DFT results

C17H12BrNO (space group P-1) | r²SCAN+rVV10 | density of states effective mass for electrons 5.7 m_0 | CB effective density of states at room temperature 3.5e+20 cm⁻³ | energy of the next conduction band above the lowest one 0.00 eV | hole eff. mass 4.3 m_0 | DOS effective mass m*_DOS (holes) 3.6 m_0 | effective density of states in the valence band at room temperature 1.7e+20 cm⁻³